Computed values

Cl/Si(100)-(2×1) at 1 ML, one Cl on every dimer atom, with 3.4 per nm² of the Cl exchanged for F, one impact of a neutral 25 eV Ar atom, impinging normally, impact parameters 1.55 Å (F, 1.5 Å above the top) and 1.89 Å (Si, at the top), slab 0 K, depth below the host's uppermost atom, negative if above | r2SCAN molecular dynamics (remark: one trajectory, not a mean) | distance between the projectile and the closest atom at time 482.5 fs: 3.46 angstrom
ferroelectric Pca2_1 ZrO2(111) film sandwiched between Ru(0001) electrodes under short-circuit conditions, 6 cation planes thick, hcp Ru strained to fit the film, abrupt single-domain model, polarization counted from cubic fluorite, with 1 O removed for each outermost cation at its top interface | RPBE on r2SCAN+rVV10 geometries (remark: not checked against measurements) | difference in average electron barrier height of the two interfaces (polarization up minus down): -0.22 eV | up-polarity energy with respect to down polarity: 0.22 J m-2
gas-phase ion-pair formation e⁻ + CrO2H(OiPr) → Cr(O)H(OiPr)⁺ + O⁻ + e⁻ | CCSD(T)//ωB97X-D3(BJ) (remark: not checked against measurements; some of this molecule's thresholds have a large triples correction) | thermochemical reaction threshold ΔE(0 K): 12.49 eV
amorphous In-Ga oxide (In:Ga = 1:2), O atom (bonded to 1 In and 2 Ga; 2.56 Å from the defect) at an O vacancy holding one H (charge -1; as H on metal; the missing O was bonded to 1 In and 2 Ga; nearest metals Ga at 1.6 Å, In at 1.7 Å, Ga at 2.1 Å, Ga at 3.2 Å and Ga at 3.8 Å) | HSE06 on r2SCAN geometries (remark: such values missed their lab check; a learned potential made the glass; metals trap two of the electrons, and in HSE06 such forms are almost never as stable as charge +1) | ¹⁷O quadrupole coupling constant (C_Q): 4.35 MHz
nitrided SiO2 on the polar faces of 4H-SiC, C atom (bonded to 1 H at 1.11 Å and 3 Si at 1.87 to 1.93 Å; bonded to the added H; 0.9 Å into the 4H-SiC from the interface at the Si face (0001) of 4H-SiC) at interstitial H (charge +1; 2.0 Å into the 4H-SiC from the interface at the Si face (0001) of 4H-SiC) in a stack | HSE06 ΔSCF (remark: atoms' shifts narrowly missed their lab check; one small model of the interface) | C 1s core-level shift relative to the mean binding energy inside defect-free 4H-SiC: 1.15 eV
AlSb (F-43m) with 6.25% of the Al atoms replaced by Mg (1.1×10²¹ cm⁻³), periodic doping, neutral charge state, lattice vectors held at pristine r2SCAN+rVV10 values, SOC off | TASK on r2SCAN geometries (remark: not checked against measurements) | L-valley energy relative to the conduction band minimum in the undoped host: 0.373 eV | height of the zone-center valley above the bottom of the conduction band in the pure host: 0.956 eV | doping-induced change in the conduction valley offset E_Γ − E_c: 0.025 eV
CdTe, As_Te, total magnetic moment 1 μB for q = 0 and 0 μB for q = -1 | HISS (remark: one charge is never the lowest (negative U)) | total mass-weighted distortion ΔQ (0/-1): 4.69 amu^½ Å | peak atomic displacement for the 0/-1 charge-state pair: 0.29 angstrom
structural model 3 of SiO2 on (001)-oriented Si, O atom (bonded to 2 Si at 1.64 Å with an angle of 129°; 2.5 Å from the defect's centre; 1.8 Å into the Si from the interface) at a regular Si-Si bond with added NH (charge 0; 1.2 Å into the Si from the interface) in a stack | PBEsol ΔSCF on HSE06 geometries (remark: atoms' shifts narrowly missed their lab check; one small model of the interface; includes this model's interface dipole) | O 1s BE shift (reference: mean peak position inside the amorphous SiO2, defect absent): -1.43 eV | oxygen 1s chemical shift excluding final-state screening, referred to the average photoemission line inside the amorphous SiO2 film without the defect: -0.10 eV | O 1s binding energy shift arising from final-state effects, relative to the average line inside the amorphous SiO2 in the absence of the defect: -1.33 eV
amorphous oxide of In and Zn in the atomic ratio 1:2, Zn atom (neighbours O at 1.97, 2.00, 2.16 and 2.17 Å; H at 1.76 Å; nearest metal Zn at 2.66 Å; 1.76 Å from the defect) at an O vacancy holding one H (charge -1; as H on metal; the missing O was bonded to 2 In and 2 Zn; nearest metals Zn at 1.9 Å, In at 1.9 Å, Zn at 2.4 Å, In at 2.6 Å and Zn at 3.0 Å) | r2SCAN (remark: such values missed their lab check; a learned potential made the glass; it may ionize in a larger cell; metals trap two of the electrons, and in HSE06 such forms are almost never as stable as charge +1; the sign means little, as η is near 1) | ⁶⁷Zn C_Q: 15.2 MHz | η (EFG): 0.98
GaAs, Cr_Ga, charge 0, spin 3/2, about C3v symmetry, nucleus: Cr with 4 As at 2.46 to 2.47 Å, part of the defect and with the most spin | DD-PBE0 on HSE06 geometries (remark: transition-metal guests' couplings missed their lab check; the orbital term is left out, and may be large) | A_iso(⁵³Cr): 11.9 MHz | anisotropic hyperfine constant b of ⁵³Cr (A∥ = a + 2b): -3.81 MHz
the reaction Ni(EtCp)2* + H* → Ni(EtCp)* + EtCpH* on Al-terminated NiAl(100), EtCpH: 1-ethylcyclopentadiene | RPBE//rev-vdW-DF2 (remark: the path may rise further; only an estimate, as no saddle converged) | barrier height from the separately adsorbed reactants: 1.15 eV
amorphous oxide of In and Ga in the atomic ratio 2:1, In atom (bonded to 5 O and 1 H; to 5 O without the defect; 2.29 Å from the defect) at interstitial H (charge -1; as H on metal; nearest metals In at 1.9 Å, In at 2.3 Å, Ga at 3.0 Å, Ga at 3.1 Å and In at 3.2 Å) | HSE06 on r2SCAN geometries (remark: such values missed their lab check, which had only other elements; a learned potential made the glass; usually not the lowest form at this charge) | quadrupole coupling constant C_Q of ¹¹⁵In: -357 MHz
w-GaN:In with In at 16.7% of cation sites, (0001) epitaxial film, biaxial strain of +2%, alloy modelled by one Ga40In8N48 SQS, spatially uniform P reversal passing through hexagonal BN-like layers | HSE06 on r2SCAN+rVV10 geometries | calculated band-gap energy (at the transition state): 2.51 eV
uncovered (111) face of copper, band of the antisymmetric Mo-O stretch of O bonded to Cu and Mo (one mode per cell) at the reacting site after the step MoO2Cl2 → MoO2Cl* + Cl*, 0.9 nm² surface cell | PBEsol (remark: the product may have lower forms) | mean length of the bonds involved in the stretch: 1.736 angstrom
zinc-blende ZnS, Si hopping between interstitial positions, path: the lowest for long-range travel, charge 0 | PBEsol (remark: a rival form or path lies close; a doubtful electronic state; not checked against measurements) | lowest principal value of the elastic dipole difference, saddle point minus orientation-averaged ground state (positive = expansive): -6.0 eV | intermediate principal component of the activation elastic dipole, saddle point minus orientation-averaged ground state (positive if it expands the crystal): 0.1 eV | highest principal value of the activation elastic dipole tensor (saddle point minus orientation-averaged ground state, positive for expansion): 3.4 eV
3C-SiC [F-43m], Sc on Si's site, 3C polytype, charge 0, spin 1/2, about C3v symmetry, nucleus: Si with 4 C at 1.84 to 1.90 Å, 3.86 Å from the atom with the most spin, mean of 6 alike | PBEsol on HSE06 geometries (remark: the isotropic part lacks core polarization) | ²⁹Si isotropic hf coupling (A_xx + A_yy + A_zz)/3: 0.84 MHz | anisotropic HF interaction constant b for ²⁹Si (defined by A∥ = a + 2b): -0.27 MHz
second transition state in the aqueous oxidation of the Si-Si bond of Si(OH)F-Si on an edge of a ten-atom cage cut from silicon and capped with H, as on a (100) face (a cluster model of silicon) by H2O2 with HF, 3 further explicit waters, etchant at 1 mol/L, its parts already together, multistep oxidation; at this point: Si-O forms, Si-Si breaks, O-O breaks and H transfer | B3LYP-D4/C-PCM | Si–Si_LG distance (LG: leaving group): 2.479 angstrom | unsigned wavenumber of the imaginary mode: 172 cm-1
nitrogen substituting for oxygen near the interface of amorphous SiO2 on amorphous InGaZnO4, 3.0 Å deep in the a-InGaZnO4 layer measured from interface 1, bonded to 1 Ga, 1 In and 2 Zn | HISS (remark: one site in one model; a metastable level in HSE06; the glass itself may hold the carrier; includes a wider rearrangement of the stack; not converged with the cell's size; its depth differs with its charge; the same calculation in HSE06 missed its lab check) | defect level (+1/0) above E_V of a-InGaZnO4: 3.03 eV
gas-phase dissociation CoCp(PMe3)⁻ → Co(PMe3)⁻ (as loosely held pieces) + Cp | ωB97M-V//ωB97X-D3(BJ) (remark: not checked against measurements; more diffuse functions might bind the anion more; the ion is at best metastable; a dipole-bound anion wouldn't show in this basis) | 0 K dissociation energy: 3.45 eV
clean In0.5Ga0.5As(110), C atom (bonded to 3 H and Si; one of 3 alike) of intact adsorbed SiMe3(NMe2), 0.69 nm⁻² coverage | r2SCAN on r2SCAN+rVV10 geometries (remark: the alloy is an ordered stand-in) | Bader atomic charge q(C) in the electronic ground state: -0.80 e | QTAIM charge of C in the presence of the core hole, including the hole's charge: -1.41 e | number of electrons gained by the adsorbate on core-hole formation from Bader analysis, which overestimates the charge transfer: 0.13 | difference between the highest and lowest initial-state C 1s shifts of like atoms: 0.16 eV
a regular Hf-O bond near the interface of HfO2 on GaAs(110), 1.8 Å into the amorphous HfO2 from interface 1, the upper (110) face of GaAs against HfO2, total charge 0, reaction: Hf-O + H2 → Hf-H + H-O | HISS (remark: one path at one site in one model; the products have a lower arrangement; not checked against measurements) | FS energy referenced to the separated reactants, neutral site and gas-phase H2: 1.26 eV
Pd2Al3 [P-3m1], free-standing 0.44 nm diameter [0001] nanowire, 5 atoms per repeat, as Al3Pd2, 300 K, current along the wire | RPBE on rescaled r2SCAN geometries (remark: not checked against measurements) | ballistic Landauer conductance: 1.32 G₀ | specific ballistic conductance G_b/A: 0.645 ×10¹⁵ S/m² | conductance per unit cross section relative to bulk in the ballistic limit: 1.41 | CRTA conductivity divided by the bulk value at identical τ: 1.09
amorphous oxide of In and Ga in the atomic ratio 1:1, O atom (neighbours Ga at 1.94 Å (which has 5 O), Ga at 2.09 Å (6 O), In at 2.22 Å (5 O), In at 2.24 Å (6 O)), defect-free, melt-quenched sample 5, broadened by 1 eV, energy scale aligned to the experimental peak of ZnO | LAK with a full core hole on r2SCAN geometries (remark: such values missed their lab check; a learned potential made the glass) | oxygen K-edge XAS onset (0.25 Mb cross-section threshold): 532.22 eV | centre of gravity of the oxygen K-edge X-ray absorption spectrum over 528–548 eV: 538.44 eV | energy position E_max of the only O K-edge XAS maximum: 535.7 eV
amorphous InGaZnO_x (In/Ga/Zn molar ratio 1/2/1), metal with a share of the trapped electrons at an O vacancy holding one H (charge -1; with two electrons trapped on metals) | LAK on r2SCAN geometries (remark: such values missed their lab check; a learned potential made the glass; some sites may ionize in a larger cell; most sites are probably less stable than at charge +1) | absolute ⁶⁷Zn C_Q (mean of 7 sites where that metal is Zn): 21.3 MHz | smallest absolute ⁶⁷Zn NQCC (C_Q) of 7 sites with Zn in that position: 16.6 MHz | max abs(C_Q) of ⁶⁷Zn over 7 sites where the atom is Zn: 29.6 MHz | site-to-site variation in the absolute ⁶⁷Zn quadrupole coupling constant C_Q (1σ, 7 zinc sites): 5.7 MHz